PtRhW2 (No. 65) was studied in r²SCAN, where its partial DOS of W 5d states at E_F per eV and W atom equals 0.72, its partial DOS of Rh 4d states at E_F per eV and Rh atom equals 0.42 and its partial DOS of Pt 5d states at E_F per eV and Pt atom equals 0.30.
Au2CuY3 (No. 164) was studied in r²SCAN, where its partial DOS of Y 4d states at E_F per eV and Y atom equals 0.62, its partial DOS of Cu 3d states at E_F per eV and Cu atom equals 0.079 and its partial DOS of Au 5d states at E_F per eV and Au atom equals 0.073.
Ga4Cu4Sc3 (No. 71) was studied in r²SCAN, where its partial DOS of Sc 3d states at E_F per eV and Sc atom equals 1.04, its partial DOS of Cu 3d states at E_F per eV and Cu atom equals 0.19, its partial DOS of Ga 4s states at E_F per eV and Ga atom equals 0.033 and its partial DOS of Ga 4p states at E_F per eV and Ga atom equals 0.68.
Within r²SCAN, PdYbSb (No. 62) is found to have a partial DOS of Yb 5d states at E_F per eV and Yb atom of 0.29, a partial DOS of Yb 4f states at E_F per eV and Yb atom of 1.70, a partial DOS of Pd 4d states at E_F per eV and Pd atom of 0.26, a partial DOS of Sb 5s states at E_F per eV and Sb atom of 0.021 and a partial DOS of Sb 5p states at E_F per eV and Sb atom of 0.40.
Within r²SCAN, Zn3Ni3Ge (No. 166) is found to have a partial DOS of Ni 3d states at E_F per eV and Ni atom of 0.52, a partial DOS of Zn 3d states at E_F per eV and Zn atom of 0.009, a partial DOS of Ge 4s states at E_F per eV and Ge atom of 0.060 and a partial DOS of Ge 4p states at E_F per eV and Ge atom of 0.44.
Rh3TiHf2 (No. 164) was studied in r²SCAN, where its partial DOS of Hf 5d states at E_F per eV and Hf atom equals 0.70, its partial DOS of Ti 3d states at E_F per eV and Ti atom equals 1.94 and its partial DOS of Rh 4d states at E_F per eV and Rh atom equals 0.79.
Within r²SCAN, InNiSc (No. 189) is found to have a partial DOS of Sc 3d states at E_F per eV and Sc atom of 1.03, a partial DOS of Ni 3d states at E_F per eV and Ni atom of 0.49, a partial DOS of In 5s states at E_F per eV and In atom of 0.026 and a partial DOS of In 5p states at E_F per eV and In atom of 0.69.
Ru3Sc2Si (No. 194) was studied in r²SCAN, where its partial DOS of Sc 3d states at E_F per eV and Sc atom equals 0.48, its partial DOS of Ru 4d states at E_F per eV and Ru atom equals 0.75 and its partial DOS of Si 3p states at E_F per eV and Si atom equals 0.25.
Within r²SCAN, AlPt2Y2 (No. 15) is found to have a partial DOS of Y 4d states at E_F per eV and Y atom of 0.89, a partial DOS of Pt 5d states at E_F per eV and Pt atom of 0.18 and a partial DOS of Al 3p states at E_F per eV and Al atom of 0.62.
Within r²SCAN, SrSn (Pnma) is found to have a partial DOS of Sr 4d states at E_F per eV and Sr atom of 0.35, a partial DOS of Sn 5s states at E_F per eV and Sn atom of 0.023 and a partial DOS of Sn 5p states at E_F per eV and Sn atom of 0.20.
Within r²SCAN, MgZrAu2 (P4/mmm) is found to have a partial DOS of Zr 4d states at E_F per eV and Zr atom of 1.00 and a partial DOS of Au 5d states at E_F per eV and Au atom of 0.090.
Within r2SCAN+rVV10, ZrSc5Sb6 (No. 12) is found to have a partial DOS of Sc 3d states at E_F per eV and Sc atom of 0.32, a partial DOS of Zr 4d states at E_F per eV and Zr atom of 0.69, a partial DOS of Sb 5s states at E_F per eV and Sb atom of 0.002 and a partial DOS of Sb 5p states at E_F per eV and Sb atom of 0.085.
Within r²SCAN, GaAu5Eu (No. 119) is found to have a partial DOS of Eu 5d states at E_F per eV and Eu atom of 0.45, a partial DOS of Eu 4f states at E_F per eV and Eu atom of 0.93, a partial DOS of Au 5d states at E_F per eV and Au atom of 0.071, a partial DOS of Ga 4s states at E_F per eV and Ga atom of 0.086 and a partial DOS of Ga 4p states at E_F per eV and Ga atom of 0.36.
Within r²SCAN, Ga4MgCa (No. 71) is found to have a partial DOS of Ca 3d states at E_F per eV and Ca atom of 0.33, a partial DOS of Ga 4s states at E_F per eV and Ga atom of 0.053 and a partial DOS of Ga 4p states at E_F per eV and Ga atom of 0.23.
Within r2SCAN+rVV10, Eu2NaTe3 (No. 15) is found to have a partial DOS of Eu 5d states at E_F per eV and Eu atom of 0.085, a partial DOS of Eu 4f states at E_F per eV and Eu atom of 2.47, a partial DOS of Te 5s states at E_F per eV and Te atom of 0.005 and a partial DOS of Te 5p states at E_F per eV and Te atom of 0.32.
Within r²SCAN, Ni3ZrSi2 (No. 191) is found to have a partial DOS of Zr 4d states at E_F per eV and Zr atom of 0.63, a partial DOS of Ni 3d states at E_F per eV and Ni atom of 0.32 and a partial DOS of Si 3p states at E_F per eV and Si atom of 0.16.
Fe5V2SiB2 (No. 127) was studied in r²SCAN, where its partial DOS of V 3d states at E_F per eV and V atom equals 0.34, its partial DOS of Fe 3d states at E_F per eV and Fe atom equals 0.36, its partial DOS of Si 3p states at E_F per eV and Si atom equals 0.036 and its partial DOS of B 2p states at E_F per eV and B atom equals 0.042.
Zn4AgRh (No. 12) was studied in r²SCAN, where its partial DOS of Rh 4d states at E_F per eV and Rh atom equals 0.44, its partial DOS of Ag 4d states at E_F per eV and Ag atom equals 0.035 and its partial DOS of Zn 3d states at E_F per eV and Zn atom equals 0.008.
Within r²SCAN, Y6CTe3S2 (No. 12) is found to have a partial DOS of Y 4d states at E_F per eV and Y atom of 0.67, a partial DOS of C 2p states at E_F per eV and C atom of 0.081, a partial DOS of Te 5s states at E_F per eV and Te atom of 0.007, a partial DOS of Te 5p states at E_F per eV and Te atom of 0.089 and a partial DOS of S 3p states at E_F per eV and S atom of 0.050.
Within r²SCAN, La3N2Se (No. 63) is found to have a partial DOS of La 5d states at E_F per eV and La atom of 0.50, a partial DOS of La 4f states at E_F per eV and La atom of 0.065, a partial DOS of N 2p states at E_F per eV and N atom of 0.063 and a partial DOS of Se 4p states at E_F per eV and Se atom of 0.037.
Within r2SCAN+U, MnCoAgCl6 (No. 163) is found to have a partial DOS of Ag 4d states at E_F per eV and Ag atom of 0.50, a partial DOS of Co 3d states at E_F per eV and Co atom of 0.045, a partial DOS of Mn 3d states at E_F per eV and Mn atom of 0.50 and a partial DOS of Cl 3p states at E_F per eV and Cl atom of 0.29.
Ir2RuYB (No. 123) was studied in r²SCAN, where its partial DOS of Y 4d states at E_F per eV and Y atom equals 0.054, its partial DOS of Ru 4d states at E_F per eV and Ru atom equals 0.65, its partial DOS of Ir 5d states at E_F per eV and Ir atom equals 0.37 and its partial DOS of B 2p states at E_F per eV and B atom equals 0.020.
Ga7Pd4Mg3 (No. 12) was studied in r²SCAN, where its partial DOS of Pd 4d states at E_F per eV and Pd atom equals 0.17, its partial DOS of Ga 4s states at E_F per eV and Ga atom equals 0.074 and its partial DOS of Ga 4p states at E_F per eV and Ga atom equals 0.35.
Within r²SCAN, La2TiPt4Si3 (P-4m2) is found to have a partial DOS of La 5d states at E_F per eV and La atom of 0.61, a partial DOS of La 4f states at E_F per eV and La atom of 0.086, a partial DOS of Ti 3d states at E_F per eV and Ti atom of 1.33, a partial DOS of Pt 5d states at E_F per eV and Pt atom of 0.24 and a partial DOS of Si 3p states at E_F per eV and Si atom of 0.31.